{"compound": "DyFe2Al10", "space_group": "Cmcm", "method": "DFT (r2SCAN)", "calculated density [g cm⁻³]": 4.55, "energy relative to the most stable decomposition products [meV/atom]": -16, "N(EF) [per eV per atom]": 0.28}